First-principles data

Cs3RbNa2As2 (P3m1)
functional: GGA-PBEsol
remark: without LO-TO splitting
highest phonon wavenumber at q = 0 (without LO–TO splitting): 147 cm⁻¹

Ni1 Sc1 Y2 Zn2 (P2/m)
functional: r²SCAN
electronic DOS in a window of about ±0.4 eV centered on the Fermi energy: 0.667 states/eV per atom
arithmetic mean of the Voigt and Reuss shear moduli: 39.36 GPa
E_VRH: 100.8 GPa
formation energy referenced to the Cmmm phases of Sc3NiZn2 and Y3NiZn2: 29.77 meV/atom
ν (Hill average): 0.280
longitudinal sound velocity vl (polycrystalline): 4.764 km/s

Pt3Sn4 (C2/m), (001) surface, 16.2 Å film
functional: r²SCAN
E_surf: 0.84 J m⁻²

Al3 Co1 Cu1 Hf3 Rh1 (P-6), Al_Hf (q = 0), 27-atom cell, from the pure elements
functional: PET-MAD-S 1.6 (machine-learned potential)
formation enthalpy: 0.95 eV

Al1 Ir1 O4 (I4_1md), V_Ir (q = 0), 48-atom cell, from the pure elements
functional: PET-MAD-S 1.6 (machine-learned potential)
formation enthalpy: 7.53 eV

C1 Nb1 Ta3 (P-1), V_Ta (q = 0) (site 2 of 3), 30-atom cell
functional: r²SCAN
avg. 1NN radial relaxation around the defect (+ outward, − inward): 0.025 angstrom
greatest distance moved by any host atom: 0.162 angstrom

Ba8 Cu1 Pd3 (R-3m), Ni_Pd, 1 in 6
functional: GGA-PBEsol
substitutional energy: 1.36 eV

Re3 S4 Sn1 Te4 (R3m)
functional: AM05
electronic DOS in a window of about ±0.4 eV centered on the Fermi energy: 0.415 states/eV per atom

Bi2 S3 Sb2 Te3 (Pm), two-dimensional (2D) nanosheet, 2 layers
functional: r2SCAN+D3(BJ)
calculated Eg: 0.74 eV

As1 Cs1 Mn1 (P4/nmm), Sb_Mn, 1 in 8
functional: PET-OMat-S (machine-learned potential)
remark: doubtful: the cell's symmetry or starting geometry may have kept it from a lower structure
substitutional energy: 0.96 eV

Al5 Cu1 Ti1 (R3m), O_i (q = 0), 28-atom cell
functional: DFT-LDA
electronic DOS in a window of about ±0.4 eV centered on the Fermi energy: 0.543 states/eV per atom

CaMgY2 (P4/mmm), (110) surface, 10.6 Å film
functional: WC
remark: doubtful: it includes the strain energy of another functional's geometry
E_surf: 0.97 J m⁻²

2H-WS2 (P6_3/mmc), Ru_W, 1 in 8
functional: MACE-MPA-0+D3(BJ) (machine-learned potential)
substitutional energy: 1.58 eV

Pb6Se5Te (C2/m)
functional: PET-OMat-S (machine-learned potential)
formation enthalpy: -0.54 eV per atom

Ba2 Bi1 Nb1 O6(010) surface (C2/m), 9.0 Å film
functional: DFT-LDA
EA: 3.47 eV

EuB6 (Pm-3m), neutral Eu vacancy, 28-atom cell, Eu-rich
functional: GGA-PBEsol
formation enthalpy: 5.44 eV

Cr3 V1 W2(110) surface (P4/mmm), 8.4 Å film
functional: vdW-DF-cx
vacuum work function: 4.61 eV

Mg1 S4 Te1 Zn4 (R3m), As_S (site 3 of 4), 1 in 16
functional: GGA-PBEsol
calculated maximum gap around the Fermi energy: 0.759 eV
calculated electronic gap between occupied and empty levels: 0.000 eV

Ga1 Hf4 N2 Sn1 (P-6m2)
functional: WC
electronic DOS in a window of about ±0.2 eV centered on the Fermi energy: 0.386 states/eV per atom

In4 La1 Pd1(110) surface (Cmcm), 8.8 Å film
functional: r²SCAN
vacuum work function: 3.60 eV

ZrRu2Sn (Fm-3m), neutral Ru-on-Sn antisite, 32-atom cell, from the pure elements
functional: rev-vdW-DF2
remark: doubtful: it includes the strain energy of another functional's geometry
formation enthalpy: 3.09 eV

RaTe, (110) film, about 13 Å thick, with Ba for the outermost Ra
functional: HSE
calculated Eg: 1.99 eV

Ru5 Si4 Ti1 (P4/mmm)
functional: GAM
remark: doubtful: it includes the strain energy of another functional's geometry
formation enthalpy: -1.16 eV per atom

As2 Ba1 Fe1 Rh1(100) surface (I-4m2), 4.0 Å film
functional: mTASK
net magnetic moment μ: 0.60 Bohr magnetons per atom